DFT results

| compound | symmetry | system | theory | remark | result |
|---|---|---|---|---|---|
| TaVMoRu | P4mm | - | optB88-vdW | - | density of states within about 0.2 eV of the Fermi level 0.489 states/eV per atom; mean Fermi velocity 3.491 10⁵ m/s |
| tetragonal FeAlGe | P4/nmm | - | HSE06 | - | density of states within about 0.2 eV of the Fermi level 0.309 states/eV per atom; shear modulus (Hill average) 89.54 GPa; Young's modulus (Hill average) 224.0 GPa; elastic constant C11 288.8 GPa; elastic constant C12 61.76 GPa; elastic constant C13 84.04 GPa |
| trigonal MgTlO6I | P312 | - | r2SCAN | - | volume 12.1 Å³/atom |
| L12 Ag3Mg | - | - | PBEsol | without LO-TO splitting | top optical phonon 227 cm-1 |
| Rb2VCl3F | Immm | +2.4% uniaxial strain along [001], other dimensions held | PBEsol+U | not the ground state | net moment 0.43 μB/atom |
| Pb2CdSeTe2 | Imm2 | - | optB88-vdW | - | calculated band gap 0.00 eV |
| orthorhombic YTeI | Pmmn | - | rVV10 | - | energy of formation -1.58 eV/atom |
| orthorhombic TiHfSi2 | Pmc2_1 | - | TPSS | - | volume 15.8 Å³/atom |
| tetragonal KBaSc2O6 | P4/mmm | - | MACE-MPA-0 (machine-learned potential) | - | shear modulus (Hill average) 34.50 GPa; Young's modulus (Hill average) 93.18 GPa; Poisson's ratio (Hill average) 0.350; longitudinal speed of sound in a polycrystal 6.111 km/s; transverse speed of sound in a polycrystal 2.932 km/s; elastic Debye temperature 398.0 K |
| rhombohedral InGaAl2O6 | R-3 | [0001] axis strained uniaxially by +1% | r²SCAN+D3(BJ) | - | energy relative to the unstrained cell 0.905 meV/atom; uniaxial stress, positive in tension 2.777 GPa |
| orthorhombic Pt2CuGa | Pmmm | - | MACE-MPA-0 (machine-learned potential) | - | lowest optical phonon at the zone centre (negative if imaginary) 73.08 cm⁻¹ |
| orthorhombic Ba2Sc2Ag2S4TeSe | Amm2 | - | vdW-DF | doubtful: it includes the strain energy of another functional's geometry | energy of formation -1.56 eV/atom |
| cubic SrCu2 | Fd-3m | - | revTPSS | - | volume 18.9 Å³/atom |
| orthorhombic RbNa2AuO2 | Pnnm | - | PBEsol | - | calculated band gap 2.14 eV |
| orthorhombic Sr2GaGe | Amm2 | - | SCAN | - | volume 29.7 Å³/atom |
| monoclinic NaLiCa2AsP | Pm | - | LAK | doubtful: it includes the strain energy of another functional's geometry | energy of formation -1.01 eV/atom |